La5ZnGe2 in I4/mcm; r2SCAN; net spin moment: 0.09 μB per atom
NaTl2PSe4 in I-42m; r2SCAN+rVV10; number of electrons in occupied 6s states per Tl atom: 1.9; centre of gravity of the occupied Tl 6s states with respect to the top of the valence band: -4.43 eV; number of electrons in occupied 6p states per Tl atom: 1.0; number of electrons in occupied 3p states per P atom: 2.9; number of electrons in occupied 4p states per Se atom: 4.5; centre of gravity of the occupied Se 4p states with respect to the top of the valence band: -2.23 eV
Sc3Pt in Pnma; r2SCAN; ε″ (interband, 0.5 eV): 43; ε″ (interband, 0.75 eV): 28; ε″ (interband, 1 eV): 25; ε″ (interband, 1.25 eV): 26; ε″ (interband, 1.5 eV): 25; ε″ (interband, 2 eV): 19
BaPuPt2As2 in P-3m1; r2SCAN; shortest Pt–As bond length: 2.50 Å; shortest Pu–Pt bond length: 3.13 Å; shortest Ba–As bond length: 3.45 Å
ordered Na0.5Li1.5RuO3 in C2/m, 99Ru nuclear gamma resonance (NGR) spectrum; r2SCAN; Ru isomer shift δ (vs. Ru metal): -0.28 mm/s; quadrupolar coupling constant at the Ru nucleus: -0.43 mm/s; principal EFG component V_zz at the Ru site: -5.50 ×10²¹ V/m²; quadrupole asymmetry parameter for ruthenium: 0.26
Na2Si3O7 in P21/c; r2SCAN; volume: 13.4 A^3/atom
C2H5ClN4 in P21/c; r2SCAN+rVV10; m* of holes at 14° from the c-axis: 16 mₑ; m_h* (∥ b): 18 mₑ; hole effective mass at 14 degrees from the direction perpendicular to the bc plane: 28 mₑ
IrGe4 in Ccce; r2SCAN; density of states at the Fermi level: 0.22 per eV per atom
Ba2LaCr2TaO8 in P4/mmm; r2SCAN+U; computed E_g^dir: 0.34 eV; computed energy gap including spin-orbit interaction: 0.33 eV
Sc2Mg2Zn15 in R-3m; r2SCAN; ε″ (interband, 3 eV): 20; ε″ (interband, 5 eV): 4.3
Ta2MnRu5B2 in P4/mbm; r2SCAN; computed bandgap: 0.00 eV
TaB3 in C2/m; r2SCAN; d_NN(B–B): 1.75 Å; shortest Ta–B bond length: 2.42 Å
ErCoGa in Pnma; r2SCAN; absolute value of eQV_zz/h at the gallium nucleus: 20.7 MHz; highest nuclear quadrupole resonance frequency of gallium: 10.4 MHz
SrPu(PO4)2 in C2/m; r2SCAN+U; formation energy: -3.06 eV/atom
tungsten diarsenide in C2/m; r2SCAN; W 5d projected DOS at the Fermi level (states/eV per W atom): 0.65; As 4s projected DOS at the Fermi level (states/eV per As atom): 0.031; As 4p projected DOS at the Fermi level (states/eV per As atom): 0.14
TiW3 in Immm; r2SCAN; d_NN(W–W): 2.71 Å; shortest Ti–W bond length: 2.73 Å
Ti2Be17 in P63/mmc; r2SCAN; resistivity × MFP, worst axis: 22.8 ×10⁻¹⁶ Ω m²
V15Mn in Cmmm; r2SCAN; plasma frequency: 5.26 eV; root-mean-square Fermi velocity: 3.25 ×10⁵ m/s; ρ_0λ product: 6.32 ×10⁻¹⁶ Ω m²; ħω_p,min: 4.13 eV; ω_p,max: 6.45 eV; ρλ along the most favorable axis: 4.18 ×10⁻¹⁶ Ω m²
TlCdClF2 in P4mm; r2SCAN+rVV10; m_h (∥ ab): 0.61 mₑ
K2Zr2O5 in Pnna; r2SCAN; computed bandgap: 4.53 eV
BaBi6O4(AsO4)4 in P-1; r2SCAN; C45: 1.2 GPa; C46: 0.4 GPa; C56: 3.1 GPa
PaVO5 in C2/c; r2SCAN with spin–orbit coupling; SOC-induced valence-band spin splitting: 0.00 meV; spin-splitting parameter α of the valence band: 0.00 eV Å; conduction-band spin splitting Δ_c: 0.00 meV; coefficient α of the linear-in-k spin splitting in the conduction band: 0.00 eV Å
C14H8Cl2N2O2 in P21/c; r2SCAN+rVV10; Bader partial charge averaged over C sites: 0.21 e; Bader partial charge averaged over H sites: 0.10 e; Bader partial charge averaged over O sites: -1.18 e; Bader partial charge averaged over N sites: -0.48 e; Bader partial charge averaged over Cl sites: -0.25 e
Pd2TaAl in P4/mmm; r2SCAN; computed bandgap: 0.00 eV